DFT results

La5Ag3 (P4/mmm, #123) by r2SCAN (remark: the magnetic order is undecided) => magnetization M 0.00 μB/atom
cubic K2TeCl6 by r2SCAN+rVV10 => magnetization M 0.00 μB/atom
Ba3Ir2O7 (I4/mmm, #139) by r2SCAN => magnetization M 0.00 μB/atom
arsenolite (As4O6) (Fd-3m, #227) by r2SCAN => magnetization M 0.00 μB/atom
Rb2KAsBr6 (Fm-3m, #225) by r2SCAN => magnetization M 0.00 μB/atom
CaFeO3 (Pnma) by r2SCAN (remark: the magnetic order is undecided) => magnetization M 0.00 μB/atom
Bi2CoFeO6 (Cm, #8) by HSE06 => magnetization M 0.00 μB/atom
RhZn4 (I4/m, #87) by r2SCAN => magnetization M 0.00 μB/atom
Nb2Co3Ga (P63/mmc, #194) by r2SCAN => magnetization M 1.07 μB/atom
LiFe8O12 (P1, #1) by r2SCAN+U => magnetization M 0.48 μB/atom
HfMoP (P-62m, #189) by r2SCAN+rVV10 => magnetization M 0.00 μB/atom
ScPdGa (Pnma, #62) by r2SCAN => magnetization M 0.00 μB/atom
Li3TbTe3 (R-3, #148) by r2SCAN+rVV10 (remark: 4f moments left out) => magnetization M 0.00 μB/atom
MoTe2O7 (P21/c, #14) by r2SCAN => magnetization M 0.00 μB/atom
Ag2Al2Te3Se (C2, #5) by r2SCAN => magnetization M 0.00 μB/atom
olivine-type LiScSiO4 by r2SCAN => magnetization M 0.00 μB/atom
YRhTe (F-43m) by r2SCAN => magnetization M 0.00 μB/atom
ZnIn2SnP4 (I-42m) by r2SCAN+rVV10 => magnetization M 0.00 μB/atom
Ba2Ag2O5 (Pna21, #33) by r2SCAN+U+rVV10 => magnetization M 0.00 μB/atom
CaNi2As2 (I4/mmm, #139) by r2SCAN => magnetization M 0.00 μB/atom
Pt5InSi (P4/mmm, #123) by r2SCAN => magnetization M 0.00 μB/atom
CoPt3O6 (Cmmm) by r2SCAN => magnetization M 0.00 μB/atom
Cs2NaSb (Cmcm) by r2SCAN+rVV10 => magnetization M 0.00 μB/atom
AgMg2GaS4 (I-42m, #121) by r2SCAN => magnetization M 0.00 μB/atom
Fe6Ge2B (P-62m, #189) by r2SCAN => magnetization M 1.52 μB/atom
CuMg2V2O8 (P21/c, #14) by r2SCAN+U (remark: the magnetic order is undecided) => magnetization M 0.08 μB/atom
cotunnite-type CaH2 (Pnma) by r2SCAN+rVV10 => magnetization M 0.00 μB/atom
ScTe2 (P-3m1, #164) by r2SCAN+rVV10 => magnetization M 0.00 μB/atom
HfCoAs (Pnma, #62) by r2SCAN+rVV10 => magnetization M 0.00 μB/atom
Mn3RhAs4 (P2/m, #10) by r2SCAN => magnetization M 1.47 μB/atom
Na2H2P2O7·6H2O (C2/c, #15) by HSE06+D3 => magnetization M 0.00 μB/atom
olivine Cd2GeO4 by r2SCAN+rVV10 => magnetization M 0.00 μB/atom